First-principles data

We ran hybrid DFT (HSE06) on Hg6SeTe5 (Pm) and found that its calculated energy of the lowest unoccupied state relative to the highest occupied state is 0.038 eV.
We ran hybrid DFT (HSE06) on Zn substituting for In in Pt4Pd5In4 (No. 2) (substitution level 1/8) (remark: doubtful: it includes the strain energy of another functional's geometry) and found that its substitution energy E_sub is 0.23 eV.
When Ta4Nb2MoWCo4 (Amm2) is calculated with MACE-MPA-0 (machine-learned potential), the bulk modulus B is 253 GPa.
We ran WC on an Al6P5Sb(100) slab (No. 5) (17.7 Å thick layer) and found that its VBM depth below vacuum is 5.21 eV.
We ran DFT (PBEsol) on In6CP2 (No. 2) and found that its average DOS within approximately ±0.4 eV of the Fermi level is 0.303 states/eV per atom.
When Sr substituting for Ba (site 2 of 4) in Ba7Al13 (No. 164) (substitution level 1/14) is calculated with DFT (PBEsol), the average DOS within approximately ±0.4 eV of the Fermi level is 0.484 states/eV per atom.
When a Pd2Ni3(10-11) slab (No. 166) (9.0 Å thick layer) is calculated with DFT (PBEsol), the E_vac − EF is 4.94 eV.
We ran DFT (r2SCAN) on Ti2Co3Pt3 (No. 166) (remark: doubtful) and found that its formation enthalpy is -0.59 eV atom⁻¹.
When the (110) surface of TiNbMnRu (P4mm) (10.7 Å film) is calculated with r2SCAN+rVV10, the surface energy γ is 3.16 J/m².
When the neutral Ni vacancy in ordered Hf0.5Zr0.5Ni2 (No. 216) (cell size N_atoms = 24) is calculated with DFT (r2SCAN), the average DOS within approximately ±0.4 eV of the Fermi level is 0.845 states/eV per atom.
We ran BEEF-vdW on MnFeAu4Zn2 (P4/mmm) and found that its average DOS within approximately ±0.4 eV of the Fermi level is 0.515 states/eV per atom, its spin polarization near EF is -45.31 %, its largest atomic spin magnetic moment is 3.773 μ_B and its orbital part of the moment on the most strongly magnetic element is -0.014 μ_B.
When a two-dimensional structure of ZrSHCl (No. 160) (2-layer stack) is calculated with r2SCAN+D3(BJ), the electron effective mass is 3.76 m_0.